Task: estimate the r2SCAN meta-GGA result for W substituting for Rh at the Σ5 (310)[001] symmetric tilt grain boundary in CsCl-type RhAl (substituting for Rh 1.3 Å from the boundary plane, one solute atom per 0.84 nm²) (remark: not checked against measurements).
Answer: segregation energy from a substitutional site in bulk RhAl (negative if bound) -0.23 eV